Calculated properties

compound & symmetry & case & method & magnetic moment per atom [μB per atom] & measured \\
\hline
VMoTe4 & P-6m2 & - & LDA & 0.08 & - \\
CuFeSe2 & P3m1 & -0.75% biaxial strain in the (0001) plane & PBEsol & 0.91 & - \\
L12 AlFe3 & - & - & r²SCAN & 1.80 & AlFe3 (Fm-3m): saturation moment per atom 1.3 μB \\
PdNiAg2 & Pmmm & +0.8% biaxial strain in the (010) plane & PBE & 0.12 & - \\